DFT results

r2SCAN on r2SCAN+rVV10 geometries gives a free-standing (001) film of 6 cation layers cut from polar orthorhombic (Pca21) ZrO2 (polar axis c, 1×2 cell, with 2 × (OH⁻ added on the positive face and H⁺ added on the negative face), doped with 2 Gd for Zr and 1 O vacancy per 53 Å² cell, dopants in the outermost cation layer at the polarization's negative face) (remark: not checked against measurements; includes a lasting rearrangement of the host) an E_sol (from bixbyite Gd2O3, releasing m-ZrO2) of -0.349 eV per Gd.